DFT results

Task: estimate the DFT-HSE06 result for a Cr-for-Mo substitution in β-Mn-type Mo3Al2C (1 of 12 replaced) (remark: doubtful).
Answer: substitutional energy 0.07 eV

Q: What does DFT-r2SCAN give for a Mo-for-Co substitution in HfCoSi (No. 62) (1 of 8 replaced)?
A: The substitutional energy is 1.30 eV.

Task: estimate the DFT-r2SCAN result for a Bi-for-Hf substitution in HfVS4 (No. 164) (1 of 6 replaced) (remark: doubtful: it includes the strain energy of another functional's geometry).
Answer: substitutional energy 5.97 eV

Task: estimate the DFT-HSE06 result for a Sn-for-Si substitution (3-fold site) in La2CuSi2 (No. 12) (1 of 12 replaced).
Answer: substitutional energy 0.24 eV

Task: estimate the DFT-PBEsol result for Hf substituting for Zr in Zr2FeAl3 (R-3m) (1 in 8).
Answer: substitutional energy 0.12 eV

Task: estimate the r²SCAN+D3(BJ) result for an In-for-Sn substitution (site 4 of 5) in ordered SnS0.8Se1.2 (No. 156) (1 of 15 replaced).
Answer: substitutional energy 0.45 eV

Task: estimate the SevenNet-l3i5 (machine-learned potential) result for an In-for-Pd substitution (site 1 of 5) in NbMnPd14 (No. 123) (1 of 28 replaced).
Answer: substitutional energy -1.73 eV

Q: What does r²SCAN+rVV10 give for a Cd-for-Tl substitution (site 1 of 2) in ScTl2SbTe4 (No. 10) (1 of 8 replaced)?
A: The substitutional energy is 0.68 eV.